Calculations on TaCo2Al [Fm-3m] with PBEsol+DMFT yield a largest persistent d-electron local moment in the paramagnet of 0.475 μ_B and a maximum equal-time d-shell moment of 1.449 μ_B. With SevenNet-l3i5 (machine-learned potential), we obtain for neutral Oᵢ in triclinic Pb7 S6 Se2 Sn1 [P1̄, No. 2] (relative to the pure elements, supercell of 32 atoms) an E_f of -0.30 eV. With PET-OMat-S (machine-learned potential), we obtain for orthorhombic Co2 Ni1 Pt2 [Amm2, No. 38] a mean atomic volume of 12.9 Å3/atom. Calculations on N_O (site 3 of 4) in monoclinic Be2 La2 O5 [C2/c, No. 15] (on 1 of 20 sublattice sites) with PBEsol yield a total magnetization of the cell of 1 μ_B and a largest local magnetic moment (spin contribution) of 0.467 μ_B. Calculations on tetragonal Co2 Y2 Zn1 [P4/mbm, No. 127] with PBEsol+DMFT yield a largest persistent d-electron local moment in the paramagnet of 0.257 μ_B and a maximum equal-time d-shell moment of 1.419 μ_B. Calculations on a neutral Cu-on-Au antisite in AuCu7 [Fm-3m] (32-atom cell, Cu-rich) with r2SCAN yield an E_f of 0.04 eV. With HSE06, we obtain for tetragonal Cr1 Cu8(100) [I4/mmm, No. 139] (7.6 Å slab) (remark: doubtful: the result may have an error that comes from the set-up or the analysis) a largest local magnetic moment (spin contribution) of 3.809 μ_B. Calculations on InSbTe2 [R3m] with vdW-DF-cx (remark: doubtful: it includes the strain energy of another functional's geometry) yield a heat of formation of -0.13 eV atom⁻¹. With PBEsol, we obtain for Fe_Cd in chalcopyrite CdSnAs₂ (on 1 of 8 sublattice sites) (remark: doubtful: the moment doesn't fit the electron count, so bands are partly filled on this k-mesh) a total magnetization of the cell of 3.583 μ_B and a largest local magnetic moment (spin contribution) of 2.744 μ_B. Calculations on tetragonal ordered InAs₀.₂₅P₀.₂₅Sb₀.₅ [I4̄, No. 82] with mBJ yield a harmonic mean of the directional hole effective masses of 0.108 m₀. Calculations on Cd_In (site 5 of 8) in orthorhombic ordered InP₀.₁₂₅As₀.₃₇₅Sb₀.₅ [Pmm2, No. 25] (6.25% Cd substitution) with r2SCAN yield a lattice parameter a of 4.463 Å, a b-axis length of 4.463 Å, a c of 25.14 Å, a ⟨dNN⟩ (dopant site, 4-fold coordination) of 2.664 Å and a relative variation of the volume per atom of -0.285 %. Calculations on the (100) facet of shcherbinaite (V₂O₅) (5.3 Å slab) with vdW-DF3-opt2 yield a VBM depth below vacuum of 8.47 eV. Calculations on monoclinic O4 V1 Zn2(100) [C2/m, No. 12] (10.2 Å slab) with HSE06 yield an E_vac − E_CBM of 3.64 eV. With r2SCAN+D3(BJ), we obtain for orthorhombic O4 Ti1 V1(110) [C222₁, No. 20] (9.2 Å slab) (remark: doubtful: the cells may differ in a second way, such as a distortion that only some of them made, so their differences needn't come from the stated change) a VBM depth below vacuum of 5.25 eV. With HISS, we obtain for monoclinic F8 Ni2 Pt1(110) [C2/m, No. 12] (10.8 Å slab) (remark: not the ground state) a largest local magnetic moment (spin contribution) of 1.818 μ_B. With AM05, we obtain for Bi_Sn in cubic Rh1 Sn2 [Fm3̄m, No. 225] (on 1 of 16 sublattice sites) a density of states N(E) averaged over approximately EF ± 0.4 eV of 0.371 states/eV per atom. Calculations on neutral Nᵢ in monoclinic In1 N3 Sc1 Y1 [P2/m, No. 10] (relative to the pure elements, supercell of 24 atoms) with r2SCAN yield an E_f of 2.12 eV. With HSE06, we obtain for neutral V_Hf (next to 6 C) in trigonal Al1 C1 Hf3 N1 [P3̄m1, No. 164] (relative to the pure elements, supercell of 48 atoms) (remark: doubtful: it includes the strain energy of another functional's geometry) an E_f of 8.13 eV. With SevenNet-0 (machine-learned potential), we obtain for monoclinic Cs2 F4 O2 Os1(010) [C2/m, No. 12] (12.6 Å slab) a surface energy σ of 0.28 J/m2. With PBEsol, we obtain for Cd_Cu in cubic Cu [Fm3̄m, No. 225] (on 1 of 27 sublattice sites) (remark: doubtful) a density of states N(E) averaged over approximately EF ± 0.4 eV of 0.278 states/eV per atom. With PET-MAD-S 1.6 (machine-learned potential), we obtain for neutral Ti_Mo (next to 4 Mo and 4 Ti) in cubic Mo2 Nb1 Ti1 [F4̄3m, No. 216] (relative to the pure elements, supercell of 32 atoms) an E_f of -0.04 eV. With r2SCAN, we obtain for Li3MnO4 [Pmn21] a heat of formation of -2.08 eV atom⁻¹. Calculations on trigonal C1 Cr1 Mo1 N1(112̄0) [P3m1, No. 156] (4.2 Å slab) with LDA yield a density of states N(E) averaged over approximately EF ± 0.2 eV of 0.595 states/eV per atom. With PBEsol+D3(BJ), we obtain for triclinic Ge1 Se12 Si3 Sn2 [P1, No. 1] (remark: doubtful: it includes the strain energy of another functional's geometry) a heat of formation of -0.21 eV atom⁻¹. With GAM, we obtain for the (100) surface of U2Pt2In [P42/mnm] (14.8 Å film) (remark: doubtful) an electron work function of 3.30 eV. Calculations on monoclinic Al1 Ba2 Zn2(010) [C2/m, No. 12] (4.9 Å slab) with PBEsol yield a surface energy σ of 0.51 J/m2. Calculations on the (110) surface of PbNbF6 [Fm-3m] (9.4 Å film) with PBEsol (remark: doubtful: a missing or small moment may come from starting with too little spin, or none) yield a density of states N(E) averaged over approximately EF ± 0.2 eV of 1.339 states/eV per atom. Calculations on rhombohedral Al1 Ca4 Ga2(101̄1) [R3̄m, No. 166] (4.4 Å slab) with PBEsol yield a surface energy σ of 0.77 J/m2. Calculations on the (001) surface of TlFeBr3 [Pnma] (15.1 Å film) with HSE06 yield a calculated band gap of 3.29 eV. Calculations on hexagonal Ir1 La1(101̄0) [P6₃/mmc, No. 194] (11.5 Å slab) with HSE06 (remark: doubtful: it includes the strain energy of another functional's geometry) yield a surface energy σ of 0.99 J/m2. Calculations on neutral Ge_Se (next to 3 In and 1 Sn) in rhombohedral ordered Sn₀.₅Ge₀.₅In₂Se₄ [R3m, No. 160] (28-atom supercell) with PBEsol yield a density of states N(E) averaged over approximately EF ± 0.4 eV of 0.204 states/eV per atom. With r2SCAN, we obtain for TiRh3 [Pm-3m] a density of states N(E) averaged over approximately EF ± 0.4 eV of 0.841 states/eV per atom.